Calculated properties

crystal  symmetry  method  remark  average electron effective mass [m_e]  measured
BeCd4Se4S  I-4  r2SCAN  -  0.14  -
trigonal Ta₃KRb₂O₉  P3m1, trigonal  r2SCAN  -  0.53  -
monoclinic zinc silicon phosphide (ZnSiP₂)  C2, monoclinic  r2SCAN-L  -  0.40  ZnSiP2 (I-42d): electron mass 0.4 m_e (single crystal)
monoclinic NbK₃O₂SeS  Cm, monoclinic  rMS-RPBEl  doubtful  1.71  -
rhombohedral SnMgGe₂O₆  R3, rhombohedral  LDA  -  0.30  -
rhombohedral ZnCaAsH  R-3m, rhombohedral  r2SCAN  -  0.47  -
monoclinic BaLi₂SiSTe₂Se  Cm, monoclinic  HSE06  -  0.37  -
monoclinic ordered AgGaSe₀.₅Te₁.₅  C2, monoclinic  MS0  -  0.06  -
SnGe2Si2  C2/m  r2SCAN  -  0.12  -
hexagonal TlBaSb  P6₃mc, hexagonal  PBEsol+D3  -  0.23  -
Ba2Y2TeSe3H2  Fmmm  SG4  -  0.36  -
orthorhombic NbTaO₅  Pmc2₁, orthorhombic  BLYP  -  0.75  -